Calculated properties

Crystal	Symmetry	Case	Theory	Result
monoclinic Ge4SSe3	P21/m	-	rVV10	unit cell dimension a 8.963 Å; unit cell dimension b 3.895 Å; cell parameter along the c axis 11.18 Å; D_calc 4.763 g/cm^3; average nearest-neighbor distance ⟨d_NN⟩ 2.568 Å; conventional unit-cell parameter β 90.40 °
Pb4Sn2Se5Te	P3m1	Sb substituting for Pb (site 1 of 4), 1 in 12	DFT (r2SCAN)	unit cell dimension a 4.339 Å; cell parameter along the c axis 21.88 Å; ⟨d⟩ from the doped site to its 6 NNs 3.092 Å; relative change in mean atomic volume -0.347 %
hexagonal MgPdGa(10-10) slab	P-62m	14.9 Å thick	HSEsol	workfunction 4.3 eV
tetragonal Sc5CSe4	I4/m	S atom occupying a Se lattice site (S(Se)), 1/12 substitution	DFT-PBEsol	N(E) within ~0.4 eV of E_F 0.455 states/eV per atom